According to PET-OMat-S (machine-learned potential), Pb4SnSe2Te3 (Imm2, No. 44) (biaxially strained by +4.5% in the (010) plane, cell otherwise fixed) has an energy relative to the unstrained cell of 25.07 meV/atom and a mean in-plane stress, positive in tension of 2.268 GPa.
According to EAM (force field), B2 PdAl (Pm-3m) (-1% uniaxial strain along [111]) has an energy relative to the unstrained cell of 0.560 meV/atom and a uniaxial stress, positive in tension of -1.124 GPa.
At the r²SCAN level, Lu3PBi2 (P-3m1, No. 164) (biaxially strained by -2.25% in the (0001) plane, cell otherwise fixed) (remark: doubtful) shows an energy relative to the unstrained cell of 15.23 meV/atom.
According to EAM (force field), purple plague (AuAl2) (Fm-3m) (+2% biaxial strain in the (111) plane, other dimensions held) has an energy relative to the unstrained cell of 4.975 meV/atom and a mean in-plane stress, positive in tension of 1.951 GPa.
According to r²SCAN, Pb2Cd2SnS5 (I4mm, No. 107) (biaxially strained by +1% in the (110) plane, cell otherwise fixed) has an energy relative to the unstrained cell of 1.412 meV/atom and a mean in-plane stress, positive in tension of 1.053 GPa.
At the MS-B86bl level, α-PbO2-type GeO2 (-3% equibiaxial strain in (010)) shows an energy relative to the unstrained cell of 26.73 meV/atom and a mean in-plane stress, positive in tension of -13.87 GPa.
According to GGA-PBEsol, LaAlF6 (Fm-3m, No. 225) (ε_[110] = -2%, uniaxial) has an energy relative to the unstrained cell of 1.011 meV/atom and a uniaxial stress, positive in tension of -0.894 GPa.
According to MACE-MPA-0 (machine-learned potential), In4AsPSb2 (I-4) (+1.5% shear strain between [001] and [110]) has an energy relative to the unstrained cell of 0.596 meV/atom and a shear stress of 0.401 GPa.